PtBe₂Al (Fm-3m) was studied in r2SCAN, where its formation energy equals -0.47 eV/atom.
Within r²SCANh, ZnW₆O₁₂ (R-3) is found to have a formation energy of -1.92 eV/atom.
Within r²SCAN+U, Cu₂ZnTi₂Ta₂O₁₂ (Pnn2) is found to have a formation energy of -2.56 eV/atom.
RbSnGe2As3 (Pnma) was studied in r2SCAN, where its formation energy equals -0.28 eV/atom.